Calculated properties

| Compound | Space group | Case | Method | Remark | Result |
|---|---|---|---|---|---|
| ordered FeCoPd2As1.5P0.5 | Fmm2, #42 | - | r²SCAN | - | density of states N(E) averaged over approximately EF ± 0.4 eV 0.745 states/eV per atom; Voigt–Reuss–Hill shear modulus 47.84 GPa; polycrystalline Young's modulus (Hill) 131.3 GPa; energy of mixing ΔE_mix (reference states: FeCoPd2P2 and FeCoPd2As2, both in space group P-4m2) 32.37 meV per atom; Hill-averaged Poisson ratio 0.373; longitudinal sound velocity vl (polycrystalline) 5.025 km s⁻¹ |
| MoW2NbS8 | Pm, #6 | ultrathin sheet, 1-layer-thick film | r²SCAN | - | WF 5.97 eV |
| AlGaMgSe3Te | P1, #1 | - | mBJ | doubtful | conduction-band effective mass 0.30 m₀ |
| RhCaGe3 | I4mm, #107 | Zr atom occupying a Ca lattice site (Zr_Ca), 1-in-5 replacement | rMS-RPBEl | doubtful: it includes the strain energy of another functional's geometry | ΔE_sub 0.69 eV |